First-principles data

[LAK with a full core hole on r²SCAN geometries] amorphous mixed oxide of indium, gallium and zinc in the atomic proportions 1:3:6, O atom (of a hydroxyl; neighbours Ga at 1.99 Å (which has 4 O), Zn at 2.03 Å (4 O), Zn at 2.15 Å (4 O); H at 0.969 Å; 0.97 Å from the defect) at interstitial H (charge +1; as a hydroxyl; nearest metals Ga at 2.4 Å, Zn at 2.4 Å, Zn at 2.6 Å, Ga at 3.2 Å and Zn at 3.4 Å), 1 eV broadening, energy scale calibrated to ZnO's measured peak (remark: such values missed their lab check; a learned potential made the glass): O K-edge absorption onset at a cross section of 0.25 Mb = 533.54 eV, center of mass of the O K-edge XAS spectrum between 528 and 548 eV = 539.35 eV, E_peak (O K-edge XAS, peak 1 of 4) = 535.5 eV, hν at the 2nd of 4 O K-edge absorption maxima = 537.3 eV, energy of the 3rd of 4 peaks in the O K-edge XAS spectrum = 539.4 eV, X-ray absorption peak energy E_p (O K edge, 4th of 4 peaks) = 544.0 eV
[LAK with a full core hole on r²SCAN geometries] a-InGaZnO4, O atom (neighbours Ga at 1.98 Å (which has 4 O), In at 2.13 Å (5 O), Zn at 2.16 Å (5 O), In at 2.20 Å (5 O); 2.27 Å from the defect) at an O vacancy (charge +2; the missing O was bonded to 1 In, 2 Ga and 1 Zn; nearest metals Ga at 2.3 Å, In at 2.4 Å, Ga at 2.5 Å, Ga at 2.8 Å and Zn at 2.9 Å), 1 eV broadening, energy scale calibrated to ZnO's measured peak (remark: such values missed their lab check; a learned potential made the glass): O K-edge absorption onset at a cross section of 0.25 Mb = 531.57 eV, center of mass of the O K-edge XAS spectrum between 528 and 548 eV = 538.80 eV, E_peak (O K-edge XAS, peak 1 of 3) = 533.1 eV, hν at the 2nd of 3 O K-edge absorption maxima = 538.9 eV, energy of the 3rd of 3 peaks in the O K-edge XAS spectrum = 545.3 eV
[r²SCAN with half a core hole] amorphous In-Ga-Zn oxide (In:Ga:Zn = 5:1:6), O atom (neighbours Zn at 1.95 Å (which has 4 O), Zn at 1.98 Å (4 O), Zn at 1.99 Å (3 O), Zn at 2.00 Å (4 O); 2.34 Å from the defect) at an O vacancy (charge 0; the missing O was bonded to 1 In and 3 Zn; nearest metals In at 1.5 Å, Zn at 1.8 Å, Zn at 1.9 Å, Zn at 2.6 Å and Zn at 3.0 Å), 1 eV broadening, energy scale calibrated to ZnO's measured peak (remark: such values missed their lab check; a learned potential made the glass): O K-edge absorption onset at a cross section of 0.25 Mb = 531.57 eV, center of mass of the O K-edge XAS spectrum between 528 and 548 eV = 538.64 eV, E_peak (O K-edge XAS, peak 1 of 2) = 535.9 eV, hν at the 2nd of 2 O K-edge absorption maxima = 540.4 eV
[r²SCAN with a full core hole] amorphous ternary oxide containing indium and zinc in a mole ratio of 1 to 3, O atom (neighbours Zn at 1.98 Å (which has 4 O), Zn at 1.99 Å (4 O), Zn at 2.06 Å (3 O), In at 2.10 Å (5 O); 2.74 Å from the defect) at an O vacancy (charge 0; the missing O was bonded to 2 In and 2 Zn; nearest metals Zn at 1.6 Å, Zn at 1.8 Å, In at 1.9 Å, In at 2.8 Å and Zn at 2.9 Å), 1 eV broadening, energy scale calibrated to ZnO's measured peak (remark: such values missed their lab check; a learned potential made the glass): O K-edge absorption onset at a cross section of 0.25 Mb = 531.65 eV, center of mass of the O K-edge XAS spectrum between 528 and 548 eV = 538.55 eV, E_peak (O K-edge XAS, peak 1 of 3) = 535.6 eV, hν at the 2nd of 3 O K-edge absorption maxima = 539.0 eV, energy of the 3rd of 3 peaks in the O K-edge XAS spectrum = 545.0 eV